GW (G0W0 from PBE) run on cubic perovskite GeTiO3 finished: computed Eg = 3.23 eV
HSE06 run on W2TeS6O3 (space group Cmmm, no. 65) finished: computed Eg = 0.00 eV
LDA run on Ga2B2N3P (space group P3m1, no. 156) finished: computed Eg = 0.00 eV
HSE06@PBE run on chalcopyrite CdSiAs2 finished: computed Eg = 1.34 eV [measured: band gap 1.55 eV (chalcopyrite, at Γ)]